Simulation summary

According to r2SCAN+rVV10, tricarbonyl(cycloheptatriene)molybdenum adsorbed on a full inhibitor layer of aniline (bound by aniline → C6H6N* + ½ H2; 2.0 per nm²), less one molecule per cell, on bare W(110) surface (simulation cell cross-section 1.48 nm²) (remark: not checked against measurements; the adsorbed molecule has taken so much charge that it has all but reacted) has an E_ads of the molecule (negative = bound) of -5.93 eV. According to r2SCAN+rVV10, (1,3-cyclohexadiene)(p-cymene)ruthenium adsorbed on bare C54-TiSi2(001) (1.57 nm² cell) (remark: not checked against measurements; the adsorbed molecule has a nearly broken bond; the slab has a lower form) has an E_ads of the molecule (negative = bound) of -3.04 eV. According to optB88-vdW//r2SCAN+rVV10, H2O adsorbed on a full inhibitor layer of 3-hexyne (bound by hexyne → C6H9* + ½ H2; 3.2 per nm²) on bare Ru(0001) surface (simulation cell cross-section 1.57 nm²) (remark: r2SCAN+rVV10 missed its lab check on layers' densities and losses) has an E_ads of the molecule (negative = bound) of -0.21 eV. According to optB88-vdW//r2SCAN+rVV10, MoCl5 adsorbed on a full inhibitor layer of trimethoxy(propyl)silane (bound by Si(nPr)(OMe)3 + H* → SiC5H13O2* + CH4O; 2.0 per nm²), less one molecule per cell, on a-TiO2 with an OH site density of 4.1 sites/nm² (simulation cell cross-section 1.46 nm²) (remark: not checked against measurements; one patch of a glass that a learned potential made) has an E_ads of the molecule (negative = bound) of -1.54 eV. At the RPBE//r2SCAN+rVV10 level, butanethiol adsorbed on bare Pt(111) (1.07 nm² cell) (remark: not checked against measurements; its electronic state is in doubt) shows an E_ads of the molecule (negative = bound) of -0.33 eV. At the rev-vdW-DF2//r2SCAN+rVV10 level, MoF6 adsorbed on a-MoO3 surface (4.1 OH nm⁻²) representing the native oxide of molybdenum (simulation cell cross-section 1.46 nm²) (remark: not checked against measurements; one patch of a glass that a learned potential made) shows an E_ads of the molecule (negative = bound) of -0.17 eV. According to optB88-vdW//r2SCAN+rVV10, 3-hexyne adsorbed on native oxide of Co metal (wurtzite CoO(0001) model, 5.7 bridging OH groups per nm²) (simulation cell cross-section 1.40 nm²) (remark: not checked against measurements; this method nearly closes the oxide's gap) has an E_ads of the molecule (negative = bound) of -0.74 eV. At the ωB97M-V//r2SCAN+rVV10 level, tricarbonyl(cycloheptatriene)molybdenum adsorbed on a full inhibitor layer of ethanol (bound by EtOH + OH* → C2H5O* + H2O; 5.4 per nm²) on a-Al2O3 with an OH site density of 7.2 sites/nm² (simulation cell cross-section 1.11 nm²) (remark: not checked against measurements; one patch of a glass that a learned potential made; the slab has a lower form) shows an E_ads of the molecule (negative = bound) of -0.77 eV. At the rev-vdW-DF2//r2SCAN+rVV10 level, ethanol adsorbed on bare Cu(111) (0.88 nm² cell) (remark: this method missed its lab check on desorption) shows an E_ads of the molecule (negative = bound) of -0.46 eV. According to ωB97M-V//r2SCAN+rVV10, CF3C2H4SH adsorbed on a-Si3N4 with 4.3 NH2/nm² and 4.3 NH/nm² (simulation cell cross-section 1.16 nm²) (remark: not checked against measurements; one patch of a glass that a learned potential made; the slab has a lower form) has an E_ads of the molecule (negative = bound) of -0.78 eV. At the RPBE//r2SCAN+rVV10 level, WCl5 adsorbed on bare TiN(100) (1.16 nm² cell) (remark: not checked against measurements) shows an E_ads of the molecule (negative = bound) of -3.22 eV. According to r2SCAN+rVV10, bis(acetylacetonato)dioxomolybdenum adsorbed on a full inhibitor layer of acetic acid (bound by AcOH → C2H3O* + O* + ½ H2; 3.9 per nm²), less one molecule per cell, on bare Mo(110) (1.54 nm² cell) (remark: not checked against measurements) has an E_ads of the molecule (negative = bound) of -3.76 eV. At the optB88-vdW//r2SCAN+rVV10 level, H2 adsorbed on hydroxylated monoclinic ZrO2(-111), with 4.5 bridging OH per nm², carrying the product of O-H* + Ru(EtCp)2 → O-Ru(EtCp)* + EtCpH (simulation cell cross-section 1.33 nm²) (remark: not checked against measurements; the precursor's own reaction is doubtful) shows an E_ads of the molecule (negative = bound) of -0.12 eV. At the RPBE//r2SCAN+rVV10 level, aniline adsorbed on bare WC(0001), ending in W (simulation cell cross-section 0.88 nm²) (remark: not checked against measurements) shows an E_ads of the molecule (negative = bound) of -1.13 eV. According to r2SCAN+rVV10, tricarbonyl(1,3-cyclohexadiene)ruthenium adsorbed on OH-covered Cu2O(100) (5.6 bridging OH per nm²), a model for native Cu oxide (simulation cell cross-section 1.43 nm²) (remark: not checked against measurements) has an E_ads of the molecule (negative = bound) of -0.78 eV. At the HSE06-D3(BJ)//r2SCAN+rVV10 level, (benzene)(1,3-cyclohexadiene)ruthenium adsorbed on amorphous SiO2 with 4.1 OH per nm² (1.45 nm² cell) (remark: not checked against measurements; one patch of a glass that a learned potential made; the slab has a lower form) shows an E_ads of the molecule (negative = bound) of -1.19 eV. At the optB88-vdW//r2SCAN+rVV10 level, tricarbonyl(trimethylenemethane)ruthenium adsorbed on a full inhibitor layer of trimethoxy(propyl)silane (bound by Si(nPr)(OMe)3 + H* → SiC5H13O2* + CH4O; 2.0 per nm²) on a-WO3 surface (4.1 OH nm⁻²) representing the native oxide of tungsten (simulation cell cross-section 1.46 nm²) (remark: not checked against measurements; one patch of a glass that a learned potential made) shows an E_ads of the molecule (negative = bound) of -0.73 eV. At the ωB97M-V//r2SCAN+rVV10 level, HfCl4 adsorbed on a full inhibitor layer of (dimethylamino)trimethylsilane (bound by SiMe3(NMe2) + H* → SiC3H9* + C2H7N; 2.5 per nm²), less one molecule per cell, on amorphous Si2N2O substrate exposing 1.7 NH2, 3.4 OH and 3.4 NH sites per square nanometer (simulation cell cross-section 1.18 nm²) (remark: not checked against measurements; one patch of a glass that a learned potential made; the slab has a lower form) shows an E_ads of the molecule (negative = bound) of -1.28 eV. At the HSE06-D3(BJ)//r2SCAN+rVV10 level, tetrakis(dimethylamido)hafnium adsorbed on a full inhibitor layer of trimethoxy(phenyl)silane (bound by SiPh(OMe)3 + H* → SiC8H11O2* + CH4O; 2.5 per nm²) on a-HfO2 with an OH site density of 6.7 sites/nm² (simulation cell cross-section 1.19 nm²) (remark: not checked against measurements; one patch of a glass that a learned potential made) shows an E_ads of the molecule (negative = bound) of -0.88 eV. At the optB88-vdW//r2SCAN+rVV10 level, H2 adsorbed on bare CoSi2(111) slab with a Si-Co-Si top trilayer (simulation cell cross-section 1.10 nm²) (remark: not checked against measurements) shows an E_ads of the molecule (negative = bound) of -0.08 eV. According to optB88-vdW//r2SCAN+rVV10, bis(2,4-dimethylpentadienyl)ruthenium adsorbed on bare cubic TaN(100), distorted (simulation cell cross-section 1.54 nm²) (remark: not checked against measurements; includes a rearrangement of the surface; its electronic state is in doubt; the adsorbed molecule has a nearly broken bond; the ideal slab's distortion is peculiar to this cell) has an E_ads of the molecule (negative = bound) of -4.24 eV. At the rev-vdW-DF2//r2SCAN+rVV10 level, bis(cyclopentadienyl)dihydridomolybdenum adsorbed on bare Co(0001) surface (simulation cell cross-section 0.84 nm²) (remark: this method missed its lab check on desorption; crowded by its periodic images; the adsorbed molecule has a nearly broken bond) shows an E_ads of the molecule (negative = bound) of -2.06 eV. At the rev-vdW-DF2//r2SCAN+rVV10 level, SiCl4 adsorbed on Si(100)-(2×1), with one Cl on each dimer atom (1.18 nm² cell) (remark: not checked against measurements) shows an E_ads of the molecule (negative = bound) of -0.26 eV. According to HSE06-D3(BJ)//r2SCAN+rVV10, PH3 adsorbed on Si0.5Ge0.5(100)-p(2×2) (bare surface, buckled dimers) (simulation cell cross-section 1.22 nm²) (remark: not checked against measurements; one random arrangement of the alloy) has an E_ads of the molecule (negative = bound) of -1.38 eV. At the HSE06-D3(BJ)//r2SCAN+rVV10 level, (1,3-cyclohexadiene)(p-cymene)ruthenium adsorbed on (3 NH2 + 1 NH3) per 4 top Al atoms on AlN(0001) (simulation cell cross-section 1.00 nm²) (remark: not checked against measurements; crowded by its periodic images; the polar slab has an unscreened field) shows an E_ads of the molecule (negative = bound) of -0.95 eV. According to r2SCAN+rVV10, (dimethylamino)trimethylsilane adsorbed on amorphous RuO2 film on Ru(0001) bearing 3.8 OH/nm² (model of the native oxide on Ru) (simulation cell cross-section 1.57 nm²) (remark: not checked against measurements; includes a change of the surface's moments; includes a rearrangement of the surface; one patch of a glass that a learned potential made) has an E_ads of the molecule (negative = bound) of -1.60 eV.